Computed values

According to TASK, a Si vacancy near the interface of SiO2 on Si(001) under 1.5% biaxial compression (2.1 Å into the Si from interface 1, at a site bonded to 4 Si) (remark: one site in one model; the same calculation in HSE06 missed its lab check) has a defect effective U parameter centered on charge state 0 of 0.09 eV and a defect effective U parameter centered on charge state -1 of 0.49 eV. According to r2SCAN meta-GGA, a Si vacancy near the interface of HfO2/SiO2 on Si0.75Ge0.25(001) strained to Si (1.7 Å into the Si0.75Ge0.25 from interface 1, the upper (001) face of Si0.75Ge0.25 against SiO2, at a site bonded to 1 Ge + 3 Si) (remark: one site in one model; a nearby site is lower; a lower state of another sort isn't counted; includes a wider rearrangement of the stack; the same calculation in HSE06 missed its lab check) has a defect effective U parameter centered on charge state 0 of 0.64 eV. According to HSE06 hybrid DFT, interstitial O in a-InGaZnO4 cooled at a rate of 3 K ps⁻¹ (at a site where it rests at charge 0 as a peroxide ion, with O bonded to Ga at 1.93 Å, Ga at 1.94 Å, and O bonded to In at 2.25 Å, Zn at 2.38 Å) (remark: a learned potential made the glass; not checked against measurements, and a related check on crystals missed; a single hole may be bound too weakly; one site in one model) has an effective two-electron correlation energy (U_eff) of -0.56 eV. At the HISS level, oxygen interstitial (O_i) in amorphous Ga-Zn oxide with Ga:Zn = 1:5 (at a site where it rests at charge 0 as a peroxide ion, with O bonded to Ga at 1.94 Å, Zn at 2.05 Å, Zn at 2.23 Å, and O bonded to Zn at 1.97 Å, Zn at 2.14 Å) (remark: a learned potential made the glass; not checked against measurements, and a related check on crystals missed; a single hole may be bound too weakly; one site in one model; a lower form of another sort isn't counted) shows an effective two-electron correlation energy (U_eff) of -0.41 eV. At the TASK level, an O vacancy near the interface of monoclinic HfO2(001) on amorphous SiO2 (2.5 Å into the monoclinic HfO2 from interface 1, at a site bonded to 4 Hf) (remark: one site in one model; the same calculation in HSE06 missed its lab check) shows a defect effective U parameter centered on charge state +1 of -0.16 eV, a defect effective U parameter centered on charge state 0 of 1.50 eV and a defect effective U parameter centered on charge state -1 of 0.40 eV. At the HSE06 hybrid DFT level, interstitial O near the interface of amorphous Al2O3 on bixbyite In2O3(001) (1.9 Å into the amorphous Al2O3 from interface 2, bonded to 2 Al + 1 In at charge +2, bonded to 4 Al at charge -2) (remark: one site in one model; the defect moves or rebonds away from this site; its depth differs with its charge; this method missed its lab check) shows a defect effective U parameter centered on charge state 0 of 1.49 eV and a defect effective U parameter centered on charge state -1 of -0.23 eV. At the HSE06 hybrid DFT level, O_i in a-In-Ga-Zn-O (In:Ga:Zn = 10:1:1) (at a site where it rests at charge 0 as a peroxide ion, with O bonded to In at 2.28 Å, In at 2.28 Å, and O bonded to Ga at 1.92 Å, In at 2.23 Å, In at 2.60 Å) (remark: a learned potential made the glass; not checked against measurements, and a related check on crystals missed; a single hole may be bound too weakly; one site in one model; includes a lasting rearrangement of the glass) shows an effective two-electron correlation energy (U_eff) of -0.59 eV. According to r2SCAN meta-GGA, near-interface oxygen vacancy in a-SiO2/a-InGaZnO4 (1.2 Å into the amorphous InGaZnO4 from interface 2, at a site bonded to 3 In) (remark: one site in one model; an unsure charge correction; the same calculation in HSE06 missed its lab check) has a defect effective U parameter centered on charge state 0 of 1.52 eV.